With r2SCAN meta-GGA, we obtain for orthorhombic Ti3MoPt in Cmcm a states at Fermi level with spin-orbit coupling of 0.62 per eV per atom.

Calculations on tetragonal ScZnIn2 in P4/mmm with r2SCAN meta-GGA yield a nearest neighbours (Sc–In) of 3.05 Å and a nearest neighbours (Zn–In) of 3.05 Å.

Calculations on moëloite (Pb6Sb6S17) with r2SCAN meta-GGA yield a distance to the next valence band of 0.00 eV.

With r2SCAN+rVV10, we obtain for C18H14O in P-1 a formation energy of -0.05 eV/atom.

With HSE06 hybrid DFT, we obtain for triclinic CsTiSn2Cl8 in P-1 a computed least direct gap of 2.92 eV and a computed band gap with spin-orbit coupling of 2.87 eV.

With r2SCAN meta-GGA, we obtain for orthorhombic Mg2Ir in Cmcm a colour CIELAB (L*) of 79, a colour CIELAB (a*) of -1, a colour CIELAB (b*) of 8 and a colour CIELAB (C*) of 8.

Calculations on hexagonal InSn3 in P-6m2 with r2SCAN meta-GGA yield a formation energy of 0.19 eV/atom.

With r2SCAN+rVV10, we obtain for monoclinic FePdSe4 in C2/m a volume of 19.7 Å³/atom.

With r2SCAN meta-GGA, we obtain for monoclinic K2Sb2(SO4)F6 in P2_1/c a field gradient Vzz (S) of 0.60 ×10²¹ V/m², a field gradient's asymmetry (S) of 0.45, a quadrupole coupling size (S) of 1.01 MHz and a highest NQR line (S) of 0.522 MHz.

With r2SCAN meta-GGA, we obtain for TiTa2V2B6 in Cmmm an elastic constant (C11) of 632 GPa, an elastic constant (C12) of 100 GPa, an elastic constant (C13) of 147 GPa, an elastic constant (C22) of 623 GPa, an elastic constant (C23) of 155 GPa and an elastic constant (C33) of 502 GPa.

With r2SCAN+rVV10, we obtain for monoclinic AuSbS3 in P2_1/c an elastic constant (C44) of 15.0 GPa, an elastic constant (C55) of 15.3 GPa, an elastic constant (C66) of 6.9 GPa, an elastic constant (C15) of 8.4 GPa, an elastic constant (C25) of -4.0 GPa and an elastic constant (C35) of 1.8 GPa.

With r2SCAN+U, we obtain for monoclinic MnVP2O7 in C2 a mean spins with what they induce (Mn) of 5 μB and a mean spins with what they induce (V) of 3 μB.